First-principles data

transition-state theory on rev-vdW-DF2//r²SCAN+rVV10 gives the reaction Ga(CH3)3(g) + H* → Ga(CH3)2* + CH4(g) (exchange with a surface group; the molecule's C atom bonds to the surface group's H atom, and the rest of the molecule stays on the surface) at a surface P atom on H-covered In0.5Ga0.5P(001)-2×2 (one H on each dimer, 1.28 nm² cell) (remark: not checked against measurements; one random arrangement of the alloy) a log10 of the rate of crossing the barrier in s⁻¹ (from the gas at 1 Torr, per free site, 400 °C) of -0.5, a log10 of the rate of crossing the barrier in s⁻¹ (from the gas at 1 Torr, per free site, 550 °C) of -0.3, a log10 of the rate of crossing the barrier in s⁻¹ (from the gas at 1 Torr, per free site, 700 °C) of -0.2, a log10 of the rate constant of crossing the barrier in s⁻¹ (from the adsorbed state, 400 °C) of 6.2, a log10 of the rate constant of crossing the barrier in s⁻¹ (from the adsorbed state, 550 °C) of 7.4 and a log10 of the rate constant of crossing the barrier in s⁻¹ (from the adsorbed state, 700 °C) of 8.2.